First-principles data

silver metaborate (No. 15)
functional: r²SCAN+rVV10 and r²SCAN
strongest infrared line wavenumber: 842 1/cm
integrated IR intensity (strongest peak): 1344 km/mol
summed IR intensity ΣI_IR: 2626 km/mol
maximum polar LO phonon wavenumber: 1157 1/cm

Bi2SrZn (No. 139)
functional: HSE06 with spin–orbit coupling
Seebeck coefficient at zero doping and 300 K with 1/τ(E) ∝ DOS(E): 29 μV/K
Seebeck coefficient at zero doping and 600 K with 1/τ(E) ∝ DOS(E): -13 μV/K
Seebeck coefficient at zero doping and 900 K with 1/τ(E) ∝ DOS(E): -38 μV/K

3C-silicon carbide
functional: r2SCAN
root-mean-square displacement of Si along one axis at 298 K: 0.049 angstrom
root-mean-square displacement of C along one axis at 298 K: 0.054 angstrom

CuS2ScSrTe (No. 63)
functional: r2SCAN
strongest infrared line wavenumber: 186 1/cm
integrated IR intensity (strongest peak): 1100 km/mol
summed IR intensity ΣI_IR: 2670 km/mol
maximum polar LO phonon wavenumber: 322 1/cm

iron(II) tetrafluoroborate (No. 12)
functional: r²SCAN+U+rVV10
calculated minimum vertical gap between the valence and conduction bands: 3.57 eV

BaCuLaS3 (No. 62), T/K = 300
functional: r2SCAN
lattice contribution to the thermal conductivity: 1.9 W/m-K
monoisotopic lattice thermal conductivity: 1.9 W/m-K
lattice thermal conductivity κ_L for 100 nm grains: 1.4 W/m-K
lattice thermal diffusivity (D_lat): 1.2 mm²/s
constant-volume volumetric heat capacity ρc_v: 1.64 MJ/(m³ K)
heat-capacity-weighted anharmonic linewidth-to-frequency ratio in percent: 3.7

Ba2O6VY (No. 225), T/K = 300
functional: r2SCAN
median mean free path Λ of thermal energy carriers: 5.7 nm
thermal-conductivity-weighted median phonon group velocity: 3.1 km s⁻¹
median phonon lifetime (heat-carrying modes): 2.3 ps

Al2CTe (No. 122)
functional: r2SCAN
phonon contribution to the Helmholtz free energy (T = 50 K): 61 meV atom⁻¹
phonon contribution to the Helmholtz free energy (T = 100 K): 59 meV atom⁻¹
phonon contribution to the Helmholtz free energy (T = 200 K): 49 meV atom⁻¹
phonon contribution to the Helmholtz free energy (T = 298 K): 30 meV atom⁻¹
phonon contribution to the Helmholtz free energy (T = 600 K): -65 meV atom⁻¹
phonon contribution to the Helmholtz free energy (T = 1000 K): -246 meV atom⁻¹

F13RbSb4 (No. 87), positive charge carriers (holes)
functional: HSE06 with spin–orbit coupling
remark: The holes are so heavy that they may hop rather than move in bands, which the calculation assumes
thermopower at 900 K for a doping level of 1e+18 cm⁻³: 846 μV/K
thermopower at 900 K for a doping level of 1e+19 cm⁻³: 648 μV/K
thermopower at 900 K for a doping level of 1e+20 cm⁻³: 450 μV/K
thermopower at 900 K for a doping level of 1e+21 cm⁻³: 253 μV/K

Ge2PtSe2Te2 (No. 12), positive charge carriers (holes)
functional: r²SCAN with spin–orbit coupling
remark: The undoped crystal's own electrons and holes change the coefficient by 10 μV/K or more up to 10¹⁸ per cm³ at 300 K, up to 10¹⁹ at 600 K and up to 10²⁰ at 900 K, and the second set's often at heavier doping and lower temperature too. Those values, of which some even have their sign reversed, hang on the gap, and on giving electrons and holes the same relaxation time. r2SCAN usually makes a gap too narrow. HSE06 gives these bands a gap of 0.40 eV
(S²σ/τ)_max at T = 300 K: 12 ×10¹⁰ W/(m K² s)
(S²σ/τ)_max at T = 600 K: 29 ×10¹⁰ W/(m K² s)
(S²σ/τ)_max at T = 900 K: 44 ×10¹⁰ W/(m K² s)

AgGaGeO4 (I-4)
functional: r2SCAN
ordinary refractive index: 1.839
refractive index n_c (E ∥ c): 1.817

kesterite Cu2ZnGeS4 (I-4), electrons
functional: r²SCAN with spin–orbit coupling
remark: The undoped crystal's own electrons and holes change the coefficient by 10 μV/K or more up to 10¹⁸ per cm³ at 900 K, and the second set's often at heavier doping and lower temperature too. Those values hang on the gap, and on giving electrons and holes the same relaxation time. r2SCAN usually makes a gap too narrow. HSE06 gives these bands a gap of 1.91 eV
highest power factor normalised by the relaxation time at 300 K with a Seebeck coefficient of magnitude no less than 100 microvolts per K: 5.1 ×10¹⁰ W/(m K² s)